Computed values

NiCu₂Sn₄ (space group R3̄m, No. 166) was studied in PET-OMat-S (machine-learned potential), where its E_form equals -0.05 eV per atom.